First-principles data

- Au5AgAl (space group P4/mmm): r2SCAN (remark: doubtful) electronic density of states near the Fermi level (within about 0.2 eV) 0.295 states/eV per atom
- Sr2MnO3 (space group Immm), uniaxially strained by +1% along [010], zero transverse strain: HSE06 electronic density of states near the Fermi level (within about 0.2 eV) 0.079 states/eV per atom, spin polarization near the Fermi level -3.90 %, elastic strain energy 1.034 meV/atom, applied uniaxial stress (σ > 0 for tension) 2.227 GPa
- La2Rh (space group R-3m): r2SCAN electronic density of states near the Fermi level (within about 0.2 eV) 1.048 states/eV per atom, mean Fermi speed 3.514 10⁵ m/s
- PtNi2Ga (space group P4/mmm): WC electronic density of states near the Fermi level (within about 0.2 eV) 0.869 states/eV per atom, mean Fermi speed 2.590 10⁵ m/s, spin polarization near the Fermi level -30.31 %, maximum atom-resolved spin moment 0.312 Bohr magnetons
- LaIrSb (space group P63/mmc), on the lattice of LaNiSb: r2SCAN+rVV10 electronic density of states near the Fermi level (within about 0.2 eV) 0.917 states/eV per atom
- Mg4Pd3In (space group P4/mmm), in the Mg4Ag3In lattice: PBEsol electronic density of states near the Fermi level (within about 0.2 eV) 0.381 states/eV per atom
- La2Pd2PBiO2 (space group P4mm), at 5 GPa: HSE12s electronic density of states near the Fermi level (within about 0.2 eV) 0.335 states/eV per atom
- WMn2Ga (space group Fm-3m): HSE06 electronic density of states near the Fermi level (within about 0.2 eV) 0.376 states/eV per atom, spin polarization near the Fermi level -40.32 %, maximum atom-resolved spin moment 3.835 Bohr magnetons
- B2 NiAl (space group Pm-3m), -1% uniaxial strain along [110]: WC electronic density of states near the Fermi level (within about 0.2 eV) 0.413 states/eV per atom, mean Fermi speed 7.005 10⁵ m/s
- Mg5Pt3 (space group Cmmm): TM electronic density of states near the Fermi level (within about 0.2 eV) 0.313 states/eV per atom
- PtAg3 (space group P4/mmm): SCAN+rVV10 electronic density of states near the Fermi level (within about 0.2 eV) 0.354 states/eV per atom, mean Fermi speed 8.986 10⁵ m/s
- PdSiSO2 (space group Pmma), external pressure of 4 GPa: r2SCAN+rVV10 electronic density of states near the Fermi level (within about 0.2 eV) 0.035 states/eV per atom
- MgScAu2 (space group P63/mmc): HSE06 electronic density of states near the Fermi level (within about 0.2 eV) 0.465 states/eV per atom
- NbTi3Sb2P2 (space group P3m1): HSE06 electronic density of states near the Fermi level (within about 0.2 eV) 0.316 states/eV per atom
- CaFe2Si2 (space group I4/mmm), +1% uniaxial strain along [100]: HSE06 electronic density of states near the Fermi level (within about 0.2 eV) 0.398 states/eV per atom, spin polarization near the Fermi level -19.61 %, maximum atom-resolved spin moment 3.042 Bohr magnetons
- Cu2SnTe3 (space group Imm2), (001)-plane biaxial strain: -0.8%: PBEsol+D3 electronic density of states near the Fermi level (within about 0.2 eV) 0.144 states/eV per atom
- YRuSi (space group P-6m2): WC electronic density of states near the Fermi level (within about 0.2 eV) 0.769 states/eV per atom, mean Fermi speed 3.620 10⁵ m/s
- Ta2Se3 (space group P21/m), (100)-plane biaxial strain: +1.2%: HSE12s+SOC electronic density of states near the Fermi level (within about 0.2 eV) 0.289 states/eV per atom
- Cr3Si (trichromium silicide) (space group Fm-3m), in the Co3Si lattice: PBEsol electronic density of states near the Fermi level (within about 0.2 eV) 0.889 states/eV per atom, mean Fermi speed 3.156 10⁵ m/s, maximum atom-resolved spin moment 0.000 Bohr magnetons
- Sr2NiCu (space group R3m): HSE06 electronic density of states near the Fermi level (within about 0.2 eV) 0.659 states/eV per atom
- ScNiCoIn (space group F-43m): HSE06 electronic density of states near the Fermi level (within about 0.2 eV) 0.336 states/eV per atom, spin polarization near the Fermi level 17.12 %, G_Hill 69.73 GPa, E_VRH 173.0 GPa, C11 180.0 GPa, C12 76.70 GPa
- Ta2NbSb (space group P42/mmc): HSE03+SOC electronic density of states near the Fermi level (within about 0.2 eV) 0.261 states/eV per atom
- Ta3AuZn2 (space group P4/mmm): rVV10 electronic density of states near the Fermi level (within about 0.2 eV) 0.515 states/eV per atom
- FeRuSi8 (space group Cmmm): BEEF-vdW electronic density of states near the Fermi level (within about 0.2 eV) 0.365 states/eV per atom